With rev-vdW-DF2, we obtain for the reaction cyclo[C(CH3)CHC(CH3)OSiO]* → SiOC(CH3)(CHC(CH3)(O))* on Rh(111) a Si-O bond length in the transition state (breaking bond) of 2.31 Å, a ν‡ (magnitude of the imaginary frequency, fixed slab) of 110 cm^-1, a net adsorbate charge at the transition state from Bader analysis of 0.38 e and an E_ZPE(TS) − E_ZPE(IS) of -0.06 eV.
Calculations on the reaction Si(CH3)3(OH)* → Si(CH3)3* + OH* on Mo(110) with rev-vdW-DF2 yield a Si-O bond length in the transition state (breaking bond) of 1.81 Å, a ν‡ (magnitude of the imaginary frequency, fixed slab) of 110 cm^-1, a net adsorbate charge at the transition state from Bader analysis of -0.29 e and an E_ZPE(TS) − E_ZPE(IS) of -0.03 eV.